NaTlTeSe4 [Cm] by r²SCAN => Na-site bond length averaged over the 10 nearest neighbours 3.467 Å
monoclinic Na2H2SSe [Pm] by r²SCAN => Na-site bond length averaged over the 10 nearest neighbours 2.956 Å